Calculated properties

We ran HSE06-D3(BJ)//r2SCAN+rVV10 on the reaction Al(Me2amd)* + F* + H(Me2amd)(g) → Al(Me2amd)2* + HF(g) (Me2amd = N,N'-dimethylacetamidinate) at a top Al atom (originally bonded to 6 F) on α-AlF3(01-12) at its sixfold site (1.92 nm² cell) (remark: not checked against measurements; a state may be metastable) and found that its reaction energy of ligand uptake is 1.68 eV.